Calculated properties

Crystal, Symmetry, System, expt., Functional, Remark, Enthalpy of formation [eV per atom]
α-manganese telluride, P63/mmc, -, "formation enthalpy -109.2 kJ/mol, or -0.5659 eV/atom (hexagonal, 298 K)", LDA, not the ground state; doubtful: it includes the strain energy of another functional's geometry, 0.26
HfZrSi2O8, I-4, -, -, PBE, doubtful: it includes the strain energy of another functional's geometry, -3.09
TaSbNbVO10, Pm, -, -, SCAN, doubtful: it includes the strain energy of another functional's geometry, -2.31
GeSiP2, Cm, "sheet, 1 layer", -, PBE+D3(BJ), -, 0.02
Ti2Sn2MoSe10, C2, "sheet, 1 layer", -, LDA, doubtful: it includes the strain energy of another functional's geometry, -0.55
RbRu2Ge2, Fddd, -, -, optB88-vdW, doubtful: it includes the strain energy of another functional's geometry, -0.06
SrYCoO4, I4mm, -, -, r2SCAN+rVV10, doubtful: it includes the strain energy of another functional's geometry, -2.79
Ga2NP, Pmn21, -, -, LDA, -, -0.39